DFT results

bare a-InGaZnO4, surface Ga atom (bonded to 3 O, and to C of the adsorbate; 1.2 Å below the adsorbate-free surface's top heavy atom) beside intact adsorbed CF2, surface concentration Γ = 0.86 nm⁻² / r2SCAN ΔSCF on r2SCAN+rVV10 geometries (remark: its lab check passed, but had no case like this; one small patch, and a learned potential made the glass; at best metastable, as a reacted form is lower; a bond of the surface opens) / core-level Ga 2p3/2 binding-energy shift (relative to the substrate's own line) 0.31 eV / initial-state part of the Ga 2p3/2 shift (relative to the substrate's own line) 0.19 eV / final-state (screening) part of the Ga 2p3/2 shift (relative to the substrate's own line) 0.12 eV
bare GaN (10-10) substrate, surface Ga atom (bonded to 3 N, and to Br of the adsorbate; 0.1 Å above the adsorbate-free surface's top heavy atom) beside reacted HBr (split into Br (on Ga) and H (on N)), surface concentration Γ = 1.01 nm⁻² / PBEsol ΔSCF on r2SCAN+rVV10 geometries (remark: its lab check passed, but had no case like this; other products may be lower) / core-level Ga 2p3/2 binding-energy shift (relative to the substrate's own line) 0.55 eV